DFT results

1. S-substitutional Sc in freestanding ML 2H-WS2: hybrid DFT (HSE06) ground-state charge for electron chemical potential at midgap 0.00 e, q_max (stable charge states) 1 e, lowest accessible stable charge state q -1 e
2. substitutional defect (OH)_Te in an unsupported 2H-WTe2 monolayer: hybrid DFT (HSE06) (remark: a charge is only barely stable) ground-state charge for electron chemical potential at midgap 0.00 e, q_max (stable charge states) 1 e, lowest accessible stable charge state q -1 e
3. molybdenum occupying one tungsten site in a single layer of 2H-WSe2 in vacuum with both in-plane lattice constants expanded by 2%: rev-vdW-DF2 ground-state charge for electron chemical potential at midgap 0.00 e
4. Rh_Pt + V_Se complex in suspended monolayer 1T-PtSe2: hybrid DFT (HSE06) ground-state charge for electron chemical potential at midgap 0.00 e, q_max (stable charge states) 1 e, lowest accessible stable charge state q -1 e
5. single chlorine atom adsorbed on a suspended SnO monolayer: r2SCAN+rVV10 ground-state charge for electron chemical potential at midgap -1 e
6. Si on S's site in free-standing monolayer GaS: dielectric-dependent range-separated hybrid r2SCAN ground-state charge for electron chemical potential at midgap 0.00 e, q_max (stable charge states) 1 e, lowest accessible stable charge state q -2 e
7. Se-substitutional Ti in freestanding ML InSe: rev-vdW-DF2 ground-state charge for electron chemical potential at midgap 0.00 e
8. interstitial Ru inside the layer in free-standing monolayer 2H-MoS2: r2SCAN+rVV10 ground-state charge for electron chemical potential at midgap 0.00 e
9. single nitrogen atom adsorbed on a suspended GaSe monolayer: rev-vdW-DF2 ground-state charge for electron chemical potential at midgap 0.00 e
10. W_Hf + V_S complex in suspended monolayer 1T-HfS2: rev-vdW-DF2 (remark: a further charge may be stable) ground-state charge for electron chemical potential at midgap 1 e
11. substitutional CH on the S site in freestanding single-layer 1T-ZrS2: r2SCAN+rVV10 ground-state charge for electron chemical potential at midgap -1 e